DFT results

According to SevenNet-l3i5 (machine-learned potential), PdCoPt4 (Pmmm) has an average volume per atom of 14.9 Å^3/atom.